First-principles data

- BaSrMgGa2As4 (#8): SevenNet-0 (machine-learned potential) transverse speed of sound in a polycrystal 1.727 km/s, elastic Debye temperature 196.1 K
- BiGaO3 (#62): DFT (PBEsol) transverse speed of sound in a polycrystal 2.818 km/s, elastic Debye temperature 414.2 K
- YSO (#64): DFT (PBEsol) transverse speed of sound in a polycrystal 3.419 km/s, elastic Debye temperature 449.5 K
- Cs4CuAgNb2S8 (F222): PET-OMat-S (machine-learned potential) transverse speed of sound in a polycrystal 1.434 km/s, elastic Debye temperature 148.0 K